Crystal & Case & Method & Remark & Theoretical change in the band gap from the dopants' lattice strain alone [eV] \\
\hline
V-substituted Ge (Fd-3m, dopant site fraction 3.12%, dopant density 1.4×10²¹ cm⁻³) & periodic array of neutral dopants, at the undoped r2SCAN lattice & r2SCAN & not checked against measurements & -0.021 \\